Calculated properties

r²SCAN+rVV10 gives V_O near the a-HfO2/1L-WSe2 interface (4.2 Å from interface 2 in a-HfO2, coordinated by 3 Hf) (remark: one site in one model; shallow levels aren't counted; a nearby site is lower; a lower state of another sort isn't counted; a lower structure may be missing) a stable charge across the gap of monolayer WSe2 of 2 e.